When CeN₂TeTh in Cmmm is calculated with DFT (r2SCAN), the theoretical band gap is 0.87 eV.

When Na₄O₅U in I4/m is calculated with hybrid DFT (HSE06), the theoretical band gap is 4.10 eV.

When GaLuSSe in R3m is calculated with hybrid DFT (HSE06), the theoretical band gap is 1.59 eV.

We ran HSE06 with spin-orbit coupling on CaCl₅Ge₃H in P3m1 and found that its theoretical band gap is 1.66 eV.

When RbO2H in Cmc21 is calculated with evGW0, the theoretical band gap is 6.56 eV.

When boron nitride in Amm2 is calculated with hybrid DFT (HSE06), the theoretical band gap is 1.90 eV. Measurements on BN (phase not stated) find a band gap of 5.8 eV (298 K).

When ScZrInN in P63mc is calculated with DFT (r2SCAN), the theoretical band gap is 0.00 eV.

We ran optB86b-vdW on Br₂Cl₆KNb in P-1 (NSP calculation) and found that its theoretical band gap is 1.37 eV.

We ran DD-RSH-CAM with spin-orbit coupling on Tl2ICl in P4/mmm and found that its theoretical band gap is 1.84 eV.

When sodium hydrogen selenide in R3m is calculated with hybrid DFT (HSE06), the theoretical band gap is 3.61 eV.

We ran hybrid DFT (HSE06) on Cs2HgPdCl6 in I4/mmm and found that its theoretical band gap is 2.90 eV.

When Fe₂MnP in Fm-3m is calculated with DFT (r2SCAN), the theoretical band gap is 0.00 eV.

We ran hybrid DFT (HSE06) on Al₂KTe₄Tl in I-4 and found that its theoretical band gap is 2.76 eV.

We ran DFT (r2SCAN) on CuO₂Pt in Pmmm and found that its theoretical band gap is 0.00 eV.

We ran hybrid DFT (HSE06) on sodium tetraiodoaluminate in I-4 and found that its theoretical band gap is 4.74 eV.

We ran r²SCAN+rVV10 on chromium triiodide in P6₃/mcm and found that its theoretical band gap is 1.16 eV. When CrI3 (phase not stated) is measured, the band gap is 1.2 eV (bulk, approximate).

We ran G0W0 with spin-orbit coupling on GeLi₂S₄Sn in C2 and found that its theoretical band gap is 2.91 eV.

When BiCoTh in F-43m is calculated with hybrid DFT (HSE06), the theoretical band gap is 1.09 eV.

We ran DFT (r2SCAN) on BiCl₂F₂Tl in R-3m and found that its theoretical band gap is 2.93 eV.

When NSTa in Pmmn is calculated with hybrid DFT (HSE06), the theoretical band gap is 1.63 eV.

We ran hybrid DFT (HSE06) on Cu₂S₃Si in Imm2 and found that its theoretical band gap is 1.22 eV. In experiments on Cu2S3Si (phase not stated), the band gap is 2.56 eV.

When CaP₂Th in R-3m is calculated with hybrid DFT (HSE06), the theoretical band gap is 0.83 eV.

We ran G0W0 with spin-orbit coupling on barium zincate in Cmcm and found that its theoretical band gap is 3.13 eV.

We ran hybrid DFT (HSE06) on Li₄Sb₂Sr in R-3m and found that its theoretical band gap is 1.19 eV.

When Na3TlF6 in P-3c1 is calculated with DFT (r2SCAN), the theoretical band gap is 4.26 eV.

We ran r²SCAN+rVV10 on Ca2AgO3 in Immm and found that its theoretical band gap is 0.00 eV.

When magnesium metasilicate in Pbca is calculated with DFT (r2SCAN), the theoretical band gap is 5.69 eV. Experiment gives MgSiO3 (Pbca) a band gap of 8.8 eV (enstatite, 300 K, normal-incidence specular reflectance).

We ran r²SCAN+rVV10 on double perovskite cesium sodium scandium chloride and found that its theoretical band gap is 4.40 eV.

When CaF₂I₂K₂ in I4/mmm is calculated with optB86b-vdW, the theoretical band gap is 4.04 eV.

We ran hybrid DFT (HSE06) on BiIO₄ in C222₁ and found that its theoretical band gap is 3.72 eV. Measurements on BiIO4 (Pca21) find an optical gap of 3.27 eV (indirect, hydrothermal photocatalyst powder, UV-vis diffuse reflectance Tauc).

We ran DFT (r2SCAN) on Na3PO2S2 in Pnma and found that its theoretical band gap is 4.07 eV.

When Na4BaBi2Te in P4/mmm is calculated with hybrid DFT (HSE06), the theoretical band gap is 0.00 eV.